Computed values

At the r2SCAN meta-GGA level, the Ti3IrO(130) surface (Cmcm) shows a surface energy σ of 1.90 J/m2.

According to r2SCAN meta-GGA, Ba2Ag2NiO2Se2 (I4/mmm) has a theoretical density of 6.88 g/cm3, an energy relative to competing phases of 62 meV atom⁻¹ and a crystal binding energy relative to isolated atoms of 4.26 eV/atom.

According to HSE06 hybrid DFT, Li2Be7Nb2O11 (R3m) has a theoretical lowest direct bandgap of 2.85 eV and a theoretical E_g^SOC of 2.58 eV.

At the HSE06 hybrid DFT level, BaSiBO4F (Cc) shows a theoretical lowest direct bandgap of 7.96 eV.

At the HSE06 hybrid DFT level, BaSrLaAlS5 (Ima2) shows a volume of 24.5 Å3/atom.

According to RPBE, the Mn11Ge8(100) surface (Pnma) has an adsorption energy of atomic hydrogen at the GGA-RPBE level of -0.65 eV, an adsorption energy of atomic nitrogen at the GGA-RPBE level of -0.72 eV and a RPBE adsorption energy of H relative to that of N of 0.06 eV.

At the r2SCAN+U level, Sn7GeW8O33 (P1) shows a ΔE_f of -1.94 eV/atom.

According to r2SCAN+D4, TiMoTe4 (C2/m) has a compression modulus of 29 GPa.

According to r2SCAN meta-GGA, SrHf2N3 (P-3m1) has a surface energy for the energetically favored orientation and termination of 1.11 J/m2 and a work function Φ for the most stable facet and termination of 3.27 eV.

According to r2SCAN+rVV10, Ga3AsS3 (Cm) has a ΔE_f of -0.69 eV/atom.

According to r2SCAN+rVV10, LiTlCd2Se4 (I-42m) has a compression modulus of 41 GPa.

At the r2SCAN meta-GGA level, the lead-tin yellow type I(110) surface (P42/mbc) shows a surface energy σ of 0.35 J/m2.

According to r2SCAN+rVV10, the Ga5O6N(10-10) surface (P63mc) has a surface energy σ of 1.17 J/m2.

According to HSE06 hybrid DFT, MgWN2 (R3m) has a theoretical E_gap of 1.68 eV.

At the r2SCAN meta-GGA level, Sc6MgN2 (P-3m1) shows a theoretical density of 3.20 g/cm3, an energy relative to competing phases of 27 meV atom⁻¹, a crystal binding energy relative to isolated atoms of 4.90 eV/atom and a DOS at the Fermi level of 0.46 per eV per atom.

According to r2SCAN meta-GGA, Na2HfTeO6 (P-31c) has a volume of 13.4 Å3/atom.

At the r2SCAN meta-GGA level, nitrogen at an interstitial site in CaYAl (P63/mmc) shows an E_bind (single N interstitial) of 2.64 eV, a volume change on inserting one N atom of 12.7 Å^3 and a change in total cell magnetisation on addition of one nitrogen atom of 0.00 μ_B.

At the r2SCAN+U, scaled to measurement level, β-NaFeO2-type magnesium silicon nitride shows a r²SCAN+U emission energy E_em of Mn²⁺ of 2.20 eV.

At the r2SCAN meta-GGA level, In8Ge6O20(BO4)(PO4) (P1) shows a theoretical density of 5.58 g/cm3, an energy relative to competing phases of 45 meV atom⁻¹ and a crystal binding energy relative to isolated atoms of 4.87 eV/atom.

According to r2SCAN+rVV10, the FrLiAl4Sb2Te4(001) surface (I-4m2) has a semilocal ionisation potential IP = E_vac − E_V of 1.74 eV and a χ (semilocal DFT) of 0.35 eV.

According to r2SCAN meta-GGA, Sc8Zr7N6 (R-3m) has a theoretical density of 5.13 g/cm3, an energy relative to competing phases of 33 meV atom⁻¹, a crystal binding energy relative to isolated atoms of 6.03 eV/atom and a DOS at the Fermi level of 0.40 per eV per atom.

At the HSE06+D3 level, Cs12As4Se11 (P1) shows a magnetization M of 0.00 μB per atom.

At the DFT (PBEsol) level, the (210) surface of HfRe (Pm-3m) shows a surface energy σ of 3.04 J/m2.

At the HSE06, as a correction to r2SCAN+rVV10 level, the (0001) surface of Rb3K(TeO3)2 (P-3) (against: Si) (remark: about 0.4 eV more on a face of like energy) shows a HSE06 ionization potential of 4.73 eV and an electron affinity χ calculated with HSE06 of -0.05 eV.

According to r2SCAN meta-GGA, the DyPaO4(211) surface (I41/a) has a surface energy σ of 1.19 J/m2.

At the r2SCAN meta-GGA level, the (01-12) surface of La6Cu7Sb8 (R3) shows a surface energy σ of 0.92 J/m2.

At the DFT (PBEsol) level, CsLi2Au4 (P4/mmm) shows a theoretical density of 10.43 g/cm3, an energy relative to competing phases of 49 meV atom⁻¹ and a DOS at the Fermi level of 0.22 per eV per atom.

At the r2SCAN meta-GGA level, the NaLuPt6Ag2B2(001) surface (Amm2) shows a DFT-r2SCAN adsorption energy of atomic hydrogen of -0.29 eV, a DFT-r2SCAN adsorption energy of atomic sulfur of -1.29 eV and a difference in adsorption energies (H minus S) at the r²SCAN level of 0.99 eV.

At the r2SCAN+D4 level, AgTe5 (Cmcm) shows a theoretical density of 7.01 g/cm3, an energy relative to competing phases of 28 meV atom⁻¹ and a DOS at the Fermi level of 0.53 per eV per atom.

At the r2SCAN+D4 level, PtAuSe4 (P2/m) shows a compression modulus of 41 GPa.

At the r2SCAN+rVV10 level, the (11-20) surface of BaSn2Bi (R-3m) shows an E_vac − E_F of 3.56 eV.

At the HSE06 hybrid DFT level, W2Fe2GaSb (I-42d) shows a theoretical E_gap of 0.60 eV.